Simulation summary

r2SCAN meta-GGA gives filled skutterudite SrFe$_4$Sb$_{12}$ an rms atomic displacement of strontium per Cartesian direction at 298 K of 0.111 Å, an rms atomic displacement of iron per Cartesian direction at 298 K of 0.068 Å and an rms atomic displacement of antimony per Cartesian direction at 298 K of 0.078 Å.

r2SCAN meta-GGA gives Sn(SeO$_3$)$_2$ [Pa-3] an rms atomic displacement of tin per Cartesian direction at 298 K of 0.086 Å, an rms atomic displacement of selenium per Cartesian direction at 298 K of 0.099 Å and an rms atomic displacement of oxygen per Cartesian direction at 298 K of 0.135 Å.

r2SCAN meta-GGA gives LiGe$_2$N$_3$ [Cmc2$_1$] an rms atomic displacement of lithium per Cartesian direction at 298 K of 0.100 Å, an rms atomic displacement of germanium per Cartesian direction at 298 K of 0.055 Å and an rms atomic displacement of nitrogen per Cartesian direction at 298 K of 0.068 Å.

r2SCAN+rVV10 gives K$_5$AuO$_2$Te [P4/mmm] an rms atomic displacement of potassium per Cartesian direction at 298 K of 0.152 Å, an rms atomic displacement of gold per Cartesian direction at 298 K of 0.110 Å, an rms atomic displacement of oxygen per Cartesian direction at 298 K of 0.123 Å and an rms atomic displacement of tellurium per Cartesian direction at 298 K of 0.130 Å.

r2SCAN+rVV10 predicts that Sr$_3$Ca$_3$As$_4$P$_2$ [P-62m] has an rms atomic displacement of strontium per Cartesian direction at 298 K of 0.093 Å, an rms atomic displacement of calcium per Cartesian direction at 298 K of 0.097 Å, an rms atomic displacement of arsenic per Cartesian direction at 298 K of 0.096 Å and an rms atomic displacement of phosphorus per Cartesian direction at 298 K of 0.095 Å.

r2SCAN+U gives Co4B6O13 [I-43m] an rms atomic displacement of cobalt per Cartesian direction at 298 K of 0.066 Å, an rms atomic displacement of boron per Cartesian direction at 298 K of 0.060 Å and an rms atomic displacement of oxygen per Cartesian direction at 298 K of 0.067 Å.

r2SCAN+U+rVV10 predicts that KMnBr$_3$ [Pnma] has an rms atomic displacement of potassium per Cartesian direction at 298 K of 0.160 Å, an rms atomic displacement of manganese per Cartesian direction at 298 K of 0.132 Å and an rms atomic displacement of bromine per Cartesian direction at 298 K of 0.133 Å.

r2SCAN+rVV10 gives Ba$_2$Bi$_2$O$_2$Te$_3$ [C2/m] an rms atomic displacement of barium per Cartesian direction at 298 K of 0.106 Å, an rms atomic displacement of bismuth per Cartesian direction at 298 K of 0.106 Å, an rms atomic displacement of oxygen per Cartesian direction at 298 K of 0.109 Å and an rms atomic displacement of tellurium per Cartesian direction at 298 K of 0.116 Å.

r2SCAN+U gives Ca$_2$ScWO$_6$ [P2$_1$/c] an rms atomic displacement of calcium per Cartesian direction at 298 K of 0.085 Å, an rms atomic displacement of scandium per Cartesian direction at 298 K of 0.062 Å, an rms atomic displacement of tungsten per Cartesian direction at 298 K of 0.053 Å and an rms atomic displacement of oxygen per Cartesian direction at 298 K of 0.083 Å.

r2SCAN meta-GGA predicts that δ1-LiZnPO$_4$ has an rms atomic displacement of lithium per Cartesian direction at 298 K of 0.111 Å, an rms atomic displacement of zinc per Cartesian direction at 298 K of 0.092 Å, an rms atomic displacement of phosphorus per Cartesian direction at 298 K of 0.078 Å and an rms atomic displacement of oxygen per Cartesian direction at 298 K of 0.099 Å.

r2SCAN meta-GGA predicts that C15b MgCu$_4$Sn has an rms atomic displacement of magnesium per Cartesian direction at 298 K of 0.100 Å, an rms atomic displacement of copper per Cartesian direction at 298 K of 0.094 Å and an rms atomic displacement of tin per Cartesian direction at 298 K of 0.087 Å.

r2SCAN+U predicts that NiB4O7 [Cmcm] has an rms atomic displacement of nickel per Cartesian direction at 298 K of 0.059 Å, an rms atomic displacement of boron per Cartesian direction at 298 K of 0.056 Å and an rms atomic displacement of oxygen per Cartesian direction at 298 K of 0.058 Å.

r2SCAN+rVV10 predicts that Ca$_6$S$_5$ [C2/m] has an rms atomic displacement of calcium per Cartesian direction at 298 K of 0.094 Å and an rms atomic displacement of sulfur per Cartesian direction at 298 K of 0.089 Å.

r2SCAN+rVV10 gives BaGa2Se4 [Cccm] an rms atomic displacement of barium per Cartesian direction at 298 K of 0.121 Å, an rms atomic displacement of gallium per Cartesian direction at 298 K of 0.111 Å and an rms atomic displacement of selenium per Cartesian direction at 298 K of 0.113 Å.

r2SCAN meta-GGA predicts that Aurivillius-phase SrBi2Ta2O9 [Cmc21] has an rms atomic displacement of strontium per Cartesian direction at 298 K of 0.079 Å, an rms atomic displacement of bismuth per Cartesian direction at 298 K of 0.091 Å, an rms atomic displacement of tantalum per Cartesian direction at 298 K of 0.058 Å and an rms atomic displacement of oxygen per Cartesian direction at 298 K of 0.092 Å.

r2SCAN meta-GGA gives Sr-åkermanite (Sr$_2$MgSi$_2$O$_7$) an rms atomic displacement of strontium per Cartesian direction at 298 K of 0.087 Å, an rms atomic displacement of magnesium per Cartesian direction at 298 K of 0.078 Å, an rms atomic displacement of silicon per Cartesian direction at 298 K of 0.070 Å and an rms atomic displacement of oxygen per Cartesian direction at 298 K of 0.094 Å.